Simulation summary

NbVC (space group P3m1) | SevenNet-l3i5 (machine-learned potential) | heat of formation: -0.41 eV atom⁻¹
ordered Si0.5Ge0.5 (space group R-3m) | PBE | volume: 22.1 Å3/atom
ZrHf2Si2Ge (space group Cmmm), under an applied pressure of 15 GPa | PBEsol | D(E) averaged from about 0.2 eV below to about 0.2 eV above E_F: 0.409 states/eV per atom
BaSrZr2S6 (space group P-6m2) | PBE | heat of formation: -1.72 eV atom⁻¹
AuBi4 (space group Ccce) | PBE | volume: 30.7 Å3/atom
InAlO3 (space group R3c) | PBE | reciprocal of the direction-averaged inverse hole effective mass: 2.664 m₀
BAl3As4 (space group Amm2) | GLLB-SC | m_e*: 0.15 m₀
Si4CSn3 (space group Pm) | r²SCAN | smallest first-neighbour distance of silicon: 1.905 Å | maximum first-shell bond length around silicon: 2.714 Å